Simulation summary

According to r²SCAN+rVV10, the (001) tetragonal GaInCuAgTe4 surface (space group I-4) (a half-occupied layer of CuIn termination above 2 Te, from the bulk band edges) has an electron affinity of 4.16 eV.
At the DFT (r2SCAN) level, the (100) monoclinic VSrHTeO6 surface (space group P21/c) (O termination above VO, from the bulk band edges) shows an electron affinity of 4.50 eV.
At the hybrid DFT (HSE06) level, the (10-11) trigonal Mg2SrN2 surface (space group P-3m1) (Mg termination above N, from the bulk band edges) shows an electron affinity of 0.33 eV.
According to hybrid DFT (HSE06), the (10-2) monoclinic Pb2NbO8Se2Cl surface (space group P21) (O (out of OSe) termination above Se (out of OSe) and O, from the bulk band edges) has an electron affinity of 3.88 eV.